Sc incorporated on the Al sublattice (Sc_{Al}) (site 2 of 5) in Al3 Ti1 (I4/mmm, no. 139) (4.17% Sc) was studied in DFT (LDA), where its electronic density of states near the Fermi level (within about 0.4 eV) equals 0.459 states/eV per atom.
Within DFT (r2SCAN), Cd incorporated on the Zn sublattice (Cd_{Zn}) in Cu3 Zn1 (I4/mmm, no. 139) (1 in 9) is found to have an electronic density of states near the Fermi level (within about 0.4 eV) of 0.273 states/eV per atom.
Within DFT-PBEsol, a neutral Fe vacancy in Ca3FeN3 (P63/m) (28-atom cell) is found to have an electronic density of states near the Fermi level (within about 0.4 eV) of 0.365 states/eV per atom, a spin polarisation of the electronic states near the Fermi level of 25.11 %, a M_tot per cell of 0.544 μ_B and a maximum local spin moment of 1.433 μ_B.
Within DFT-PBEsol, a neutral missing Ta atom (v_{Ta}) (next to 12 Co and 4 Ta) in ordered Ta0.75Nb0.25Co2 (P-4m2, no. 115) (24-atom cell) is found to have an electronic density of states near the Fermi level (within about 0.4 eV) of 1.425 states/eV per atom, a spin polarisation of the electronic states near the Fermi level of -7.13 %, a M_tot per cell of 2.68 μ_B and a maximum local spin moment of 0.199 μ_B.
A neutral missing Ni atom (v_{Ni}) in Mg1 Ni1 (P63/mmc, no. 194) (36-atom cell) was studied in TASK, where its electronic density of states near the Fermi level (within about 0.4 eV) equals 0.629 states/eV per atom.
TiWB2 (Amm2) was studied in r²SCAN+SOC, where its electronic density of states near the Fermi level (within about 0.4 eV) equals 0.209 states/eV per atom.
Within DFT (r2SCAN), GdNi2O4 (I41/a) is found to have an electronic density of states near the Fermi level (within about 0.4 eV) of 0.387 states/eV per atom, a spin polarisation of the electronic states near the Fermi level of -54.00 % and a maximum local spin moment of 6.749 μ_B.
Within vdW-DF3-opt2, Mo1 Ta6 (R-3m, no. 166) is found to have an electronic density of states near the Fermi level (within about 0.4 eV) of 1.195 states/eV per atom.